According to r2SCAN meta-GGA, a near-interface H-decorated N_C defect in the polar-face SiO₂/4H-SiC stack (depth 3.9 Å in the 4H-SiC, SiO₂ on Si-face (0001), interface 1) (remark: one site in one model; the passivant doesn't stay bonded at the defect; not checked against measurements) has a binding energy (bound if positive) versus interstitial H at a depth of 7.0 Å in 4H-SiC, Fermi energy at mid-gap of 4H-SiC of 0.76 eV and a ΔE_b (positive if bound) with respect to H_i 7.0 Å deep in the 4H-SiC, E_F = E_CBM(4H-SiC) of 0.94 eV.